Calculated properties

r2SCAN+rVV10 predicts that a Si atom (bonded to 3 Cl and Si, and to O of the surface) of intact adsorbed Si2Cl6 on clean m-HfO2(-111) (coverage 0.76 per nm²) (remark: at best metastable, as a reacted form is lower) has a shortest Si–Cl bond length of 2.04 Å, a largest bond length d(Si–Cl) of 2.37 Å, a r(Si-Si) of 2.38 Å, a Si–O bond length to the surface of 1.64 Å and a z coordinate relative to the highest non-hydrogen atom of the slab without adsorbate of 1.6 Å.